Computed values

1. (103) Bi₄Ca₁₀O₃ surface (I4/mmm, tetragonal), outermost layer Bi, subsurface Ca: r2SCAN+rVV10 work function 2.93 eV
2. (001) CaP₂Pd₅ surface (Immm, orthorhombic), outermost layer 2 Pd, subsurface 2 P: r2SCAN meta-GGA work function 4.66 eV
3. LaPdAsO (P4/nmm), (001) surface, ending in La over 2 O: r2SCAN meta-GGA work function 3.14 eV
4. (001) AuIn₂Zr₃ surface (P4/mmm, tetragonal), outermost layer In, subsurface Zr and Au: r2SCAN meta-GGA work function 3.77 eV
5. Mg5Zn (P4/mmm), (100) surface, ending in Mg2Zn over 3 Mg: r2SCAN meta-GGA work function 3.74 eV
6. (110) Co₇Ge₆Sc₄ surface (Im3̄m, cubic), outermost layer a half-occupied layer of Co, subsurface Sc₂CoGe₂: r2SCAN meta-GGA work function 3.95 eV
7. (001) CCoFeGe₂Y₂ surface (Cm, monoclinic), outermost layer YGe, subsurface Co: r2SCAN meta-GGA work function 3.14 eV
8. (011̄2) Chevrel-phase Mo₆S₈Tb surface, outermost layer S, subsurface a half-occupied layer of S and Mo: r2SCAN meta-GGA work function 5.15 eV